Calculated properties

Compound; Symmetry; Functional; Remark; ΔEf [eV per atom]
Pb₃CGe₂; P3m1; revTPSS; doubtful: it includes the strain energy of another functional's geometry; 0.84